Relaxed structures from a DFT study of an N vacancy near the interface of SiO2 on the polar faces of GaN

They can include metastable forms and reference structures, such as a clean host or a free molecule. Learned potentials proposed many of the starting structures, and made any amorphous part.

A periodic cell (Ga79H6N74O73Si33, charge -1), relaxed in r2SCAN:
265
Lattice="11.4786 0 0 -0.4415 11.4701 0 0.483 -0.349 25.1699" pbc="T T T"
N 2.146 8.817 0.259
N 8.424 7.231 0.526
N 4.559 11.072 0.639
N 9.358 4.2 0.708
N 3.216 5.74 0.723
N 0.072 6.494 0.694
N 5.357 8.068 0.709
N 1.882 0.461 0.834
N 6.213 4.912 0.774
N 10.661 9.583 0.817
N 10.306 1.209 0.923
N 7.176 1.935 0.918
N 1.009 3.485 0.863
N 7.701 10.382 0.856
N 4.101 2.694 1.006
Ga 1.847 7.066 1.219
Ga 7.991 5.456 1.279
Ga 10.224 7.756 1.261
Ga 3.837 9.306 1.267
Ga 0.997 10.087 1.28
Ga 6.721 0.116 1.413
Ga 3.718 0.839 1.408
Ga 11.111 4.754 1.361
Ga 4.977 6.27 1.409
Ga 7.152 8.584 1.351
Ga 0.568 1.712 1.506
Ga 8.962 2.447 1.453
Ga 5.866 3.206 1.548
Ga 2.772 4.002 1.451
Ga 9.434 10.91 1.511
N 1.9 7.033 3.21
N 10.266 7.792 3.248
N 1.012 10.093 3.25
N 11.164 4.742 3.324
N 8.068 5.522 3.269
N 7.236 8.577 3.296
N 6.802 0.163 3.369
N 3.765 0.792 3.385
N 0.628 1.694 3.427
N 8.979 2.465 3.404
N 2.814 3.979 3.386
N 5.003 6.409 3.354
N 9.453 10.874 3.432
N 5.886 3.241 3.462
Ga 2.521 8.875 3.588
Ga 3.249 5.81 3.938
Ga 0.147 6.551 3.896
Ga 8.523 7.287 3.945
Ga 10.774 9.552 3.947
Ga 1.955 0.366 3.963
Ga 10.325 1.196 4.029
Ga 7.213 1.938 4.026
Ga 4.124 2.644 4.012
Ga 1.032 3.497 3.995
Ga 9.392 4.268 3.969
Ga 6.31 5.076 3.992
Ga 5.425 8.292 4.039
Ga 7.679 10.351 3.988
Ga 4.678 10.906 4.071
N 2.442 8.862 5.774
N 1.938 0.404 5.924
N 1.035 3.483 5.935
N 9.409 4.269 5.927
N 6.343 5.022 5.944
N 3.274 5.786 5.89
N 0.172 6.549 5.872
N 8.549 7.296 5.916
N 10.793 9.576 5.905
N 10.329 1.187 5.982
N 7.224 1.942 5.968
N 4.12 2.712 5.963
N 5.497 8.056 6.009
N 7.688 10.346 5.954
N 4.607 11.133 6.035
Ga 1.966 7.098 6.445
Ga 2.797 4.024 6.535
Ga 11.189 4.765 6.521
Ga 10.316 7.809 6.532
Ga 1.096 10.073 6.511
Ga 6.82 0.157 6.608
Ga 3.695 0.917 6.565
Ga 0.637 1.688 6.565
Ga 8.988 2.475 6.554
Ga 5.902 3.236 6.561
Ga 8.091 5.532 6.602
Ga 5.026 6.288 6.59
Ga 7.25 8.57 6.611
Ga 4.155 9.328 6.583
Ga 9.469 10.841 6.557
N 1.977 7.075 8.403
N 3.69 0.929 8.522
N 0.653 1.69 8.542
N 8.976 2.465 8.493
N 5.898 3.242 8.518
N 2.779 4.039 8.482
N 11.181 4.745 8.47
N 10.306 7.815 8.492
N 1.072 10.1 8.521
N 9.485 10.836 8.516
N 6.829 0.158 8.564
N 8.081 5.522 8.577
N 5.039 6.284 8.559
N 7.258 8.577 8.577
N 4.173 9.33 8.575
Ga 0.213 6.551 8.989
Ga 10.316 1.186 9.051
Ga 4.099 2.753 9.063
Ga 1.037 3.508 9.135
Ga 9.423 4.233 9.143
Ga 2.382 8.812 9.141
Ga 4.596 11.15 9.118
Ga 1.964 0.395 9.19
Ga 7.215 1.965 9.158
Ga 3.258 5.804 9.164
Ga 8.565 7.298 9.214
Ga 5.51 8.043 9.212
Ga 10.802 9.561 9.192
Ga 7.73 10.357 9.202
Ga 6.309 4.999 9.252
N 4.038 2.784 10.95
N 0.268 6.545 10.865
N 10.313 1.192 10.959
N 7.178 1.966 11.112
N 9.409 4.203 11.091
N 3.274 5.8 11.091
N 2.414 8.822 11.097
N 7.785 10.381 11.146
N 4.579 11.174 11.098
N 0.978 3.502 11.156
N 8.558 7.28 11.2
N 5.53 8.068 11.247
N 10.837 9.498 11.214
N 1.984 0.42 11.29
N 6.259 4.973 11.272
Ga 0.56 1.67 11.522
Ga 4.174 9.366 11.473
Ga 11.151 4.871 11.601
Ga 6.838 0.165 11.727
Ga 3.804 1.065 11.735
Ga 8.976 2.414 11.72
Ga 5.77 3.134 11.731
Ga 10.398 7.625 11.658
Ga 9.576 10.89 11.737
Ga 2.785 4.041 11.779
Ga 8.065 5.458 11.775
Ga 1.939 7.023 11.786
Ga 7.312 8.631 11.909
Ga 1.116 10.044 11.911
Ga 4.953 6.292 11.967
O 10.682 6.023 13.08
O 4.9 2.02 13.202
O 10.774 0.037 13.329
H 2.765 3.962 13.303
H 1.728 6.919 13.292
O 6.13 11.21 13.438
O 8.9 1.906 13.459
O 8.215 5.29 13.565
O 7.438 8.92 13.713
O 1.42 9.699 13.655
O 4.781 6.374 13.797
Si 9.639 5.551 14.249
Si 9.734 0.82 14.321
Si 6.996 10.303 14.448
Si 4.956 2.386 14.806
O 6.055 3.599 14.874
Si 2.324 9.462 14.948
O 8.309 11.15 14.946
O 10.141 4.202 14.963
O 3.138 8.062 14.958
O 3.445 10.65 14.972
Si 3.91 6.65 15.131
O 3.503 2.877 15.317
O 2.801 5.451 15.326
O 9.635 6.786 15.301
O 10.561 1.619 15.472
O 5.417 1.151 15.734
O 0.972 3.443 15.683
O 5.968 10.124 15.705
Si 10.879 3.141 15.93
Si 2.48 3.979 15.924
O 7.359 5.799 16.029
Si 4.66 11.041 15.979
Si 6.768 4.275 16.167
O 1.447 9.53 16.291
Si 8.505 6.904 16.439
O 4.767 6.741 16.548
O 8.135 8.474 16.649
O 7.891 3.252 16.707
O 10.413 9.873 16.854
O 5.608 4.396 17.3
O 10.337 3.296 17.472
O 2.623 4.053 17.511
Si 0.409 9.584 17.497
Si 8.937 9.623 17.485
O 4.164 10.791 17.495
O 7.991 10.919 17.699
Si 5.245 5.884 17.861
O 9.093 6.438 17.873
Si 8.806 3.156 18.051
O 0.432 8.162 18.296
O 0.838 10.802 18.498
O 6.577 6.377 18.693
O 8.545 1.773 18.83
Si 2.703 4.83 18.908
O 4.034 5.764 18.92
Si 4.808 -0.183 19.023
Si 7.937 0.285 19.009
O 9.298 9.164 19.004
O 8.348 4.322 19.091
O 1.409 5.778 19.13
Si 8.116 5.932 19.068
O 6.345 0.287 19.162
O 3.911 1.15 19.256
Si 0.934 7.269 19.558
Si 1.123 -0.161 20.039
O 2.815 3.636 19.971
O 3.963 10.041 20.002
O 2.236 8.002 20.171
O 1.594 1.366 20.31
Si 3.07 2.078 20.298
Si 9.368 10.074 20.353
O 8.07 11.034 20.35
O 10.615 11.098 20.442
O 8.569 6.588 20.462
O 11.191 7.083 20.628
Si 2.802 9.333 20.902
O 1.585 10.392 21.002
Si 9.742 7.333 21.304
O 9.465 8.924 21.466
O 3.952 2.171 21.643
O 5.307 0.017 22.363
O 3.151 8.881 22.422
Si 4.817 1.473 22.808
O 9.614 6.742 22.829
O 0.945 7.675 23.379
O 5.703 8.955 23.368
O 4.869 4.432 23.51
O 11.026 4.587 23.527
O 6.04 2.234 23.56
O 9.745 2.23 23.629
O 8.323 4.407 23.648
O 2.292 5.101 23.571
O 6.949 6.58 23.69
Si 2.133 8.709 23.698
O 7.738 -0.244 23.82
O 1.098 1.238 23.752
O 4.282 6.891 23.79
O 8.308 8.659 23.828
O 1.575 10.252 23.787
Ga 5.553 10.675 23.819
O 9.874 10.682 23.816
O 3.668 1.075 23.944
Ga 0.699 5.929 23.901
Ga 6.561 4.008 23.991
Si 8.499 7.074 23.96
Ga 10.838 0.911 24.122
Si 9.757 3.772 24.054
Si 3.757 5.386 24.098
Si 5.704 7.583 24.109
Si 2.289 0.303 24.249
Si 8.414 10.192 24.257
H 1.505 3.08 25.009
H 11.071 9.351 24.971
H 7.63 1.553 25.062
H 4.651 2.34 25.16

A periodic cell (Ga79H6N74O73Si33, charge -1), relaxed in r2SCAN:
265
Lattice="11.4786 0 0 -0.4415 11.4701 0 0.483 -0.349 25.1699" pbc="T T T"
N 2.142 8.807 0.257
N 8.418 7.222 0.52
N 4.551 11.059 0.64
N 9.35 4.191 0.705
N 3.208 5.73 0.721
N 0.066 6.485 0.69
N 5.351 8.055 0.707
N 1.874 0.451 0.829
N 6.205 4.901 0.773
N 10.654 9.573 0.813
N 10.297 1.2 0.921
N 7.167 1.925 0.918
N 1 3.475 0.859
N 7.693 10.37 0.853
N 4.091 2.683 1.004
Ga 1.841 7.056 1.219
Ga 7.983 5.447 1.276
Ga 10.217 7.745 1.259
Ga 7.144 8.572 1.348
Ga 3.83 9.292 1.27
Ga 0.99 10.077 1.276
Ga 6.713 0.105 1.413
Ga 3.709 0.828 1.408
Ga 8.952 2.438 1.45
Ga 2.763 3.991 1.449
Ga 11.103 4.745 1.358
Ga 4.969 6.259 1.409
Ga 0.56 1.701 1.503
Ga 5.856 3.195 1.547
Ga 9.426 10.899 1.508
N 1.888 7.021 3.211
N 10.255 7.78 3.245
N 1.001 10.082 3.246
N 11.152 4.731 3.319
N 8.055 5.512 3.266
N 7.224 8.565 3.294
N 6.788 0.151 3.368
N 3.753 0.781 3.384
N 0.616 1.683 3.424
N 8.965 2.454 3.401
N 2.801 3.968 3.384
N 4.989 6.398 3.354
N 9.441 10.862 3.429
N 5.87 3.23 3.461
Ga 2.507 8.862 3.591
Ga 3.235 5.796 3.94
Ga 0.135 6.538 3.897
Ga 8.511 7.276 3.942
Ga 10.763 9.541 3.944
Ga 1.943 0.355 3.963
Ga 10.312 1.185 4.025
Ga 7.198 1.927 4.022
Ga 4.108 2.632 4.014
Ga 1.019 3.486 3.993
Ga 9.38 4.259 3.965
Ga 6.296 5.065 3.99
Ga 5.412 8.283 4.038
Ga 7.665 10.339 3.985
Ga 4.665 10.896 4.073
N 2.425 8.849 5.776
N 1.922 0.391 5.922
N 1.018 3.471 5.93
N 9.395 4.261 5.922
N 6.325 5.011 5.941
N 3.256 5.77 5.893
N 0.156 6.535 5.874
N 8.534 7.287 5.913
N 10.779 9.562 5.902
N 10.312 1.176 5.976
N 7.203 1.93 5.963
N 4.098 2.7 5.966
N 5.479 8.043 6.009
N 7.67 10.335 5.951
N 4.588 11.123 6.037
Ga 1.95 7.085 6.446
Ga 8.968 2.467 6.542
Ga 2.773 4.01 6.546
Ga 11.176 4.748 6.525
Ga 10.301 7.797 6.532
Ga 1.079 10.063 6.515
Ga 9.453 10.828 6.549
Ga 6.801 0.146 6.606
Ga 3.675 0.905 6.572
Ga 0.622 1.677 6.56
Ga 5.88 3.225 6.559
Ga 8.074 5.521 6.596
Ga 5.007 6.274 6.59
Ga 7.233 8.559 6.608
Ga 4.138 9.317 6.583
N 1.959 7.061 8.403
N 3.665 0.914 8.531
N 0.633 1.674 8.527
N 8.95 2.461 8.476
N 5.871 3.232 8.515
N 2.745 4.02 8.496
N 11.168 4.724 8.476
N 10.291 7.801 8.493
N 1.052 10.09 8.526
N 9.467 10.819 8.506
N 6.807 0.146 8.565
N 8.058 5.514 8.569
N 5.014 6.269 8.56
N 7.238 8.566 8.575
N 4.153 9.318 8.577
Ga 10.296 1.181 9.021
Ga 0.197 6.531 8.986
Ga 7.194 1.958 9.146
Ga 4.073 2.739 9.068
Ga 9.402 4.227 9.132
Ga 2.361 8.799 9.139
Ga 4.575 11.139 9.123
Ga 1.931 0.392 9.212
Ga 1.005 3.469 9.173
Ga 6.289 4.987 9.248
Ga 3.234 5.785 9.169
Ga 8.546 7.286 9.21
Ga 5.49 8.029 9.207
Ga 10.785 9.549 9.189
Ga 7.713 10.348 9.192
N 10.261 1.19 10.906
N 0.252 6.526 10.861
N 4.012 2.77 10.956
N 7.152 1.964 11.099
N 9.384 4.208 11.076
N 3.247 5.775 11.1
N 2.395 8.802 11.095
N 7.771 10.373 11.142
N 4.561 11.158 11.115
N 0.93 3.441 11.204
N 8.54 7.272 11.194
N 5.512 8.054 11.241
N 10.82 9.492 11.238
N 1.951 0.408 11.289
N 6.24 4.96 11.267
Ga 4.154 9.346 11.468
Ga 11.133 4.849 11.6
Ga 6.822 0.164 11.71
Ga 3.77 1.051 11.731
Ga 0.47 1.589 11.678
Ga 8.949 2.42 11.68
Ga 5.744 3.125 11.733
Ga 10.381 7.606 11.659
Ga 9.569 10.909 11.691
Ga 2.744 4.011 11.792
Ga 8.043 5.451 11.773
Ga 1.918 7.005 11.787
Ga 7.296 8.621 11.897
Ga 1.117 10.036 11.913
Ga 4.934 6.274 11.959
O 10.666 6.031 13.067
O 10.953 0.291 13.209
O 4.897 2.037 13.21
H 2.748 3.955 13.318
H 1.701 6.93 13.295
O 8.952 1.985 13.444
O 6.652 -0.165 13.452
O 8.206 5.3 13.565
O 7.417 8.934 13.697
O 1.465 9.755 13.664
O 4.803 6.366 13.791
Si 9.628 5.575 14.245
Si 9.827 0.912 14.266
Si 7.075 10.352 14.413
Si 4.969 2.415 14.809
O 8.487 11.124 14.785
O 6.069 3.628 14.873
O 3.172 8.076 14.921
Si 2.383 9.489 14.943
O 10.146 4.246 14.983
O 3.537 10.645 14.962
Si 3.937 6.666 15.121
O 3.518 2.904 15.329
O 2.821 5.48 15.333
O 9.634 6.825 15.278
O 10.59 1.668 15.479
O 5.437 1.192 15.748
O 0.987 3.491 15.686
O 6.092 10.222 15.712
Si 10.899 3.193 15.943
Si 2.5 4.011 15.93
O 7.374 5.833 16.028
Si 4.735 11.072 15.976
Si 6.784 4.306 16.163
O 1.52 9.556 16.297
Si 8.522 6.937 16.434
O 4.792 6.776 16.537
O 7.91 3.287 16.707
O 8.172 8.511 16.653
O 10.474 9.873 16.836
O 5.626 4.43 17.297
O 10.357 3.337 17.483
O 2.636 4.082 17.516
Si 0.466 9.585 17.491
Si 8.999 9.649 17.48
O 4.228 10.79 17.485
O 8.08 10.967 17.678
Si 5.267 5.921 17.853
O 9.115 6.463 17.864
Si 8.823 3.194 18.053
O 0.477 8.155 18.275
O 0.88 10.796 18.505
O 6.598 6.418 18.683
O 8.568 1.81 18.831
Si 2.737 4.853 18.915
O 4.055 5.805 18.911
Si 4.859 -0.183 19.015
Si 7.99 0.31 18.995
O 9.358 9.195 19
O 6.399 0.283 19.146
O 8.36 4.358 19.093
Si 8.134 5.967 19.061
O 3.963 1.152 19.248
O 1.439 5.788 19.165
Si 0.96 7.285 19.563
Si 1.17 -0.139 20.037
O 2.886 3.652 19.966
O 4.01 10.043 19.996
O 2.251 8.039 20.17
O 1.632 1.396 20.272
Si 3.117 2.089 20.28
O 8.123 11.062 20.337
Si 9.416 10.099 20.355
O 8.584 6.628 20.452
O 10.667 11.116 20.456
O 11.208 7.11 20.623
Si 2.841 9.357 20.907
O 1.649 10.444 21.011
Si 9.759 7.357 21.304
O 9.491 8.948 21.469
O 3.977 2.167 21.639
O 5.308 0.004 22.366
O 3.167 8.886 22.427
Si 4.822 1.462 22.812
O 9.619 6.748 22.822
O 0.959 7.662 23.366
O 5.704 8.943 23.368
O 4.865 4.42 23.509
O 11.019 4.583 23.523
O 6.042 2.222 23.569
O 9.742 2.224 23.624
O 8.319 4.401 23.644
O 2.288 5.085 23.569
O 1.092 1.226 23.746
O 6.947 6.57 23.685
Si 2.139 8.701 23.694
O 7.732 -0.253 23.819
O 4.278 6.879 23.786
O 8.303 8.651 23.821
O 1.569 10.24 23.785
Ga 5.548 10.66 23.825
O 9.867 10.675 23.815
O 3.661 1.066 23.937
Ga 0.699 5.92 23.898
Ga 6.559 3.998 23.992
Si 8.497 7.067 23.953
Ga 10.832 0.904 24.121
Si 9.752 3.765 24.051
Si 3.752 5.374 24.096
Si 5.7 7.57 24.107
Si 2.283 0.292 24.244
Si 8.408 10.183 24.255
H 1.498 3.07 25.006
H 11.065 9.341 24.967
H 7.617 1.544 25.061
H 4.642 2.33 25.158

A periodic cell (Ga79H6N74O73Si33, charge +1), relaxed in r2SCAN:
265
Lattice="11.4786 0 0 -0.4415 11.4701 0 0.483 -0.349 25.1699" pbc="T T T"
N 2.264 8.853 0.306
N 8.452 7.229 0.491
Ga 4.095 9.407 0.508
N 4.617 11.218 0.578
N 9.38 4.194 0.7
N 6.243 4.885 0.742
N 3.219 5.743 0.704
N 0.122 6.497 0.703
N 5.418 7.96 0.679
N 1.9 0.462 0.825
N 1.009 3.474 0.847
N 10.727 9.572 0.836
N 7.716 10.359 0.833
N 10.314 1.19 0.907
N 7.204 1.926 0.911
N 4.106 2.729 0.968
Ga 1.89 7.074 1.245
Ga 8.011 5.443 1.26
Ga 10.257 7.745 1.257
Ga 7.182 8.553 1.339
Ga 1.052 10.096 1.311
Ga 6.769 0.119 1.424
Ga 3.71 0.899 1.378
Ga 8.986 2.442 1.448
Ga 2.759 4.004 1.439
Ga 11.126 4.752 1.359
Ga 4.984 6.193 1.395
Ga 0.567 1.706 1.496
Ga 5.879 3.191 1.532
Ga 9.461 10.893 1.502
N 1.939 7.092 3.233
N 10.248 7.785 3.241
N 3.701 0.854 3.345
N 11.16 4.74 3.315
N 8.059 5.508 3.25
N 4.981 6.296 3.329
N 7.153 8.551 3.287
N 1.088 10.058 3.272
N 6.736 0.097 3.366
N 0.596 1.675 3.415
N 8.953 2.439 3.395
N 5.87 3.202 3.442
N 2.776 3.977 3.369
N 9.434 10.842 3.421
Ga 0.135 6.544 3.907
Ga 8.499 7.268 3.948
Ga 1.921 0.376 3.982
Ga 10.297 1.173 4.035
Ga 7.188 1.905 4.028
Ga 4.094 2.675 4.02
Ga 1.004 3.478 4.002
Ga 9.381 4.252 3.968
Ga 6.32 5.015 3.995
Ga 3.218 5.774 3.961
Ga 5.375 8.095 3.986
Ga 2.454 8.843 3.967
Ga 10.774 9.538 3.953
Ga 7.651 10.315 3.996
Ga 4.54 11.022 4.023
N 1.903 0.38 5.926
N 1.003 3.462 5.929
N 9.378 4.249 5.914
N 6.31 5.004 5.935
N 3.235 5.762 5.9
N 0.14 6.527 5.872
N 8.512 7.28 5.904
N 5.435 8.05 5.939
N 2.369 8.831 5.919
N 10.765 9.558 5.899
N 7.647 10.322 5.94
N 10.295 1.164 5.974
N 7.18 1.913 5.954
N 4.083 2.69 5.96
N 4.555 11.086 5.966
Ga 8.949 2.455 6.55
Ga 11.156 4.734 6.539
Ga 1.915 7.036 6.523
Ga 10.282 7.792 6.546
Ga 6.772 0.129 6.598
Ga 3.654 0.895 6.583
Ga 0.602 1.674 6.581
Ga 5.865 3.216 6.574
Ga 2.754 3.993 6.57
Ga 8.062 5.51 6.607
Ga 4.988 6.264 6.598
Ga 7.204 8.548 6.6
Ga 4.123 9.308 6.629
Ga 1.026 10.082 6.598
Ga 9.43 10.819 6.561
N 1.937 7.043 8.444
N 6.774 0.134 8.544
N 3.65 0.898 8.525
N 0.615 1.665 8.532
N 8.93 2.451 8.473
N 5.852 3.224 8.514
N 2.725 4.007 8.506
N 11.149 4.713 8.479
N 10.271 7.795 8.494
N 9.444 10.806 8.504
N 8.04 5.505 8.565
N 4.995 6.268 8.553
N 7.207 8.553 8.555
N 4.136 9.311 8.582
N 1.026 10.088 8.567
Ga 10.277 1.17 9.033
Ga 0.166 6.517 9.017
Ga 4.056 2.726 9.083
Ga 9.381 4.217 9.145
Ga 7.174 1.946 9.151
Ga 0.982 3.457 9.203
Ga 3.22 5.768 9.198
Ga 8.523 7.279 9.217
Ga 5.471 8.02 9.236
Ga 2.341 8.789 9.17
Ga 10.755 9.538 9.226
Ga 7.686 10.337 9.191
Ga 4.554 11.131 9.155
Ga 1.914 0.395 9.252
Ga 6.272 4.979 9.259
N 10.239 1.181 10.907
N 0.231 6.519 10.879
N 3.992 2.758 10.962
N 7.132 1.954 11.094
N 9.363 4.203 11.081
N 3.231 5.763 11.117
N 2.381 8.794 11.112
N 7.749 10.364 11.133
N 4.541 11.15 11.13
N 0.905 3.428 11.222
N 8.518 7.266 11.188
N 5.492 8.048 11.247
N 1.935 0.406 11.3
N 6.221 4.953 11.265
N 10.795 9.483 11.258
Ga 4.136 9.339 11.509
Ga 11.111 4.841 11.622
Ga 6.808 0.158 11.72
Ga 0.437 1.57 11.727
Ga 8.928 2.413 11.684
Ga 5.726 3.117 11.741
Ga 10.357 7.59 11.692
Ga 9.545 10.905 11.7
Ga 3.756 1.048 11.765
Ga 2.723 3.997 11.809
Ga 8.023 5.446 11.784
Ga 1.899 6.995 11.808
Ga 7.28 8.613 11.905
Ga 1.099 10.032 11.929
Ga 4.918 6.264 11.978
O 10.631 6.045 13.069
O 10.966 0.327 13.201
O 4.891 2.035 13.212
H 2.736 3.934 13.332
H 1.68 6.923 13.314
O 8.935 1.981 13.444
O 6.65 -0.174 13.457
O 8.18 5.308 13.573
O 7.417 8.927 13.697
O 1.457 9.76 13.671
O 4.8 6.381 13.799
Si 9.825 0.923 14.271
Si 9.603 5.579 14.257
Si 7.08 10.346 14.417
Si 4.963 2.421 14.816
O 8.504 11.111 14.762
O 6.056 3.639 14.875
O 3.153 8.077 14.928
Si 2.385 9.5 14.946
O 3.555 10.642 14.935
O 10.135 4.243 14.968
Si 3.928 6.672 15.131
O 3.507 2.899 15.326
O 2.82 5.48 15.327
O 9.625 6.827 15.29
O 10.578 1.676 15.485
O 5.442 1.196 15.744
O 0.978 3.499 15.679
O 6.102 10.227 15.719
Si 10.891 3.204 15.943
Si 2.493 4.012 15.924
O 7.365 5.843 16.041
Si 4.739 11.075 15.963
Si 6.773 4.315 16.168
O 1.533 9.606 16.302
Si 8.513 6.948 16.444
O 4.783 6.786 16.546
O 7.901 3.296 16.707
O 8.172 8.526 16.653
O 10.474 9.894 16.825
O 5.618 4.439 17.306
O 10.349 3.356 17.482
O 2.634 4.084 17.511
Si 0.464 9.61 17.482
Si 9.002 9.664 17.471
O 4.214 10.802 17.469
O 8.082 10.981 17.672
Si 5.26 5.93 17.86
O 9.104 6.484 17.879
Si 8.817 3.206 18.051
O 0.483 8.171 18.251
O 0.863 10.803 18.524
O 6.586 6.426 18.703
O 8.566 1.823 18.832
Si 2.725 4.866 18.9
O 4.044 5.815 18.917
Si 4.851 -0.164 18.992
Si 7.983 0.326 18.98
O 9.372 9.215 18.995
O 6.39 0.298 19.133
O 8.352 4.365 19.098
O 1.426 5.801 19.148
Si 8.123 5.972 19.066
O 3.952 1.166 19.248
Si 0.962 7.301 19.53
Si 1.156 -0.131 20.05
O 2.857 3.67 19.962
O 4.005 10.06 19.984
O 2.25 8.047 20.163
O 1.618 1.403 20.286
Si 3.091 2.109 20.256
Si 9.405 10.118 20.345
O 8.107 11.074 20.33
O 8.585 6.625 20.468
O 10.659 11.125 20.495
O 11.221 7.153 20.613
Si 2.834 9.371 20.877
O 1.646 10.453 21.03
Si 9.769 7.382 21.272
O 9.457 8.964 21.467
O 3.947 2.204 21.63
O 5.335 0.034 22.264
O 3.19 8.892 22.409
Si 4.811 1.477 22.752
O 9.691 6.791 22.817
O 1.014 7.659 23.446
O 6.069 2.163 23.54
O 4.887 4.349 23.55
O 11.046 4.581 23.531
O 2.315 5.068 23.547
O 9.763 2.207 23.632
O 8.348 4.39 23.632
O 7.008 6.57 23.551
O 7.869 -0.24 23.72
O 1.115 1.227 23.741
O 4.35 6.824 23.716
Si 2.176 8.72 23.675
Ga 5.682 10.86 23.722
O 8.212 8.647 23.794
O 5.466 9.028 23.784
O 1.587 10.231 23.81
O 3.699 1.025 23.909
Ga 0.734 5.902 23.902
Si 8.551 7.072 23.918
O 9.956 10.611 23.851
Si 9.783 3.752 24.044
Ga 6.602 3.934 23.965
Ga 10.858 0.881 24.102
Si 3.776 5.338 24.077
Si 5.774 7.48 24.068
Si 2.303 0.294 24.233
Si 8.476 10.159 24.24
H 1.5 3.069 24.993
H 11.151 9.352 24.99
H 7.672 1.544 25.055
H 4.651 2.385 25.121
